Computed values

Compound  Case  Functional  Remark  Result
bare, unpassivated (10-10) AlN  surface Al atom (bonded to 3 N, and to N of the adsorbate; 0.1 Å above the adsorbate-free surface's top heavy atom; one of 3 alike) beside reacted ZrCp(NMe2)3 (split into C9H17N2Zr (on Al and N) and C2H6N (on Al)), adsorbed at an areal density of 0.59/nm²  r²SCAN ΔSCF on r²SCAN+rVV10 geometries  its lab check passed, but had no case like this; its calibration, in a metal, may not carry over; other products may be lower  Al 2p3/2 BE (vs. E_vac of the adsorbate-free surface, one-point calibration to experiment) 77.54 eV
bare β-Ga2O3(010)  Al atom (in C2H6Al; bonded to 2 C, and to 2 O of the surface) of reacted AlMe3 (split into C2H6Al (on Ga and O) and CH3 (on Ga)), coverage 0.73 per nm²  PBEsol ΔSCF on r²SCAN+rVV10 geometries  its lab check passed, but had no case like this; the surface is metastable, as it has a lower form; its calibration, in a metal, may not carry over; other products may be lower  Al 2p3/2 BE (vs. E_vac of the adsorbate-free surface, one-point calibration to experiment) 79.94 eV
InGaZnO4 (amorphous, 6.9 surface OH per nm²)  Al atom (in AlCl; bonded to Cl, and to 3 O of the surface) of the adsorbed product of the step O-H* + O-AlMeCl* → (O)2AlCl* + CH4 (earlier: AlMe2Cl monomer binds at O-H and loses Me as CH4), adsorbed at an areal density of 0.86/nm²  r²SCAN ΔSCF on r²SCAN+rVV10 geometries  its lab check passed, but had no case like this; one small patch, and a learned potential made the glass; the surface is metastable, as it has a lower form; its calibration, in a metal, may not carry over; the product may have lower forms  Al 2p3/2 BE (vs. E_vac of the adsorbate-free surface, one-point calibration to experiment) 78.40 eV
amorphous Si2N2O surface with NH2, OH and NH densities of 1.7, 3.4 and 3.4 nm⁻², respectively  Al atom (bonded to 3 Cl, and to O of the surface) of intact adsorbed AlCl3, adsorbed at an areal density of 0.85/nm²  PBEsol ΔSCF on r²SCAN+rVV10 geometries  its lab check passed, but had no case like this; one small patch, and a learned potential made the glass; the surface is metastable, as it has a lower form; its calibration, in a metal, may not carry over; a bond of the surface opens  Al 2p3/2 BE (vs. E_vac of the adsorbate-free surface, one-point calibration to experiment) 78.80 eV
hydroxylated α-Al2O3(0001), with 5.1 terminal OH and 5.1 bridging OH per nm²  surface Al atom (bonded to 3 O, and to Cl of the adsorbate; 1.7 Å below the adsorbate-free surface's top heavy atom) beside reacted SiMe3Cl (split into C3H9Si (on O) and Cl (on Al)), coverage 0.73 per nm²  HSE06 ΔSCF on r²SCAN+rVV10 geometries  its lab check passed, but had no case like this; its calibration, in a metal, may not carry over; other products may be lower  Al 2p3/2 BE (vs. E_vac of the adsorbate-free surface, one-point calibration to experiment) 80.09 eV
adsorbate-free Al (111) facet  surface Al atom (bonded to 9 Al, and to Si of the adsorbate; 0.1 Å above the adsorbate-free surface's top heavy atom) beside intact adsorbed Si2Cl6, adsorbed at an areal density of 0.91/nm²  RPBE ΔSCF on r²SCAN+rVV10 geometries  its lab check passed, but had no case like this; partly dissociated, with a bond stretched by over 18%; at best metastable, as a reacted form is lower  E_B(Al 2p3/2) (E_F = 0, calibrated to one experimental line) 72.58 eV; Al 2p3/2 chemical shift referenced to the substrate's own Al 2p3/2 line -0.06 eV
α-cristobalite SiO2(101) with 4.9 single silanols per nm²  Al atom (bonded to 3 C, and to O of the surface) of intact adsorbed Al(tBu)3, coverage 0.61 per nm²  r²SCAN ΔSCF on r²SCAN+rVV10 geometries  its lab check passed, but had no case like this; its calibration, in a metal, may not carry over  Al 2p3/2 BE (vs. E_vac of the adsorbate-free surface, one-point calibration to experiment) 77.59 eV
Si0.5Ge0.5(100)-p(2×2) (clean, asymmetric-dimer model)  Al atom (bonded to 3 Cl, and to Ge of the surface) of intact adsorbed AlCl3, adsorbed at an areal density of 0.82/nm²  r²SCAN ΔSCF on r²SCAN+rVV10 geometries  its lab check passed, but had no case like this; one random arrangement of the alloy; its calibration, in a metal, may not carry over  Al 2p3/2 BE (vs. E_vac of the adsorbate-free surface, one-point calibration to experiment) 79.42 eV
silicon (100) surface in the 2×1 reconstruction with one chlorine atom bonded to each dimer atom  Al atom (in CH4Al; bonded to H and C, and to 2 Cl of the surface) of reacted AlHMe2 (split into CH4AlCl (with Cl from the slab, on Cl) and CH3 (on Si)), adsorbed at an areal density of 0.85/nm²  r²SCAN ΔSCF on r²SCAN+rVV10 geometries  its lab check passed, but had no case like this; its calibration, in a metal, may not carry over; other products may be lower  Al 2p3/2 BE (vs. E_vac of the adsorbate-free surface, one-point calibration to experiment) 78.86 eV
NH-terminated TiN(111) (1 ML of NH on the sites of the next N layer)  Al atom (in C4H10AlO; bonded to O and C, and to 2 N of the surface) of the adsorbed product of the step N-H* + AlMe2(OiPr) → N-AlMe(OiPr)* + CH4, adsorbed at an areal density of 1.08/nm²  r²SCAN ΔSCF on r²SCAN+rVV10 geometries  its lab check passed, but had no case like this; an idealized termination; its calibration, in a metal, may not carry over; the product may have lower forms; the hole is probably overscreened in this small cell  E_B(Al 2p3/2) (E_F = 0, calibrated to one experimental line) 73.43 eV
adsorbate-free Co (0001) facet  Al atom (bonded to 2 C, and to 3 Co of the surface) of intact adsorbed AlEt3, adsorbed at an areal density of 1.19/nm²  RPBE ΔSCF on r²SCAN+rVV10 geometries  its lab check passed, but had no case like this; partly dissociated, with a bond stretched by over 18%; its calibration, in a metal, may not carry over; at best metastable, as a reacted form is lower  E_B(Al 2p3/2) (E_F = 0, calibrated to one experimental line) 72.40 eV
bare, unpassivated (111) Cu2O  Al atom (in C4H10Al; bonded to 2 C, and to 2 O of the surface) of reacted AlEt3 (split into C4H10Al (on Cu and O) and C2H5O (with O from the slab, with no bond to the surface)), adsorbed at an areal density of 0.81/nm²  PBEsol ΔSCF on r²SCAN+rVV10 geometries  its lab check passed, but had no case like this; another termination may be more stable; the surface is metastable, as it has a lower form; its calibration, in a metal, may not carry over; other products may be lower  Al 2p3/2 BE (vs. E_vac of the adsorbate-free surface, one-point calibration to experiment) 78.25 eV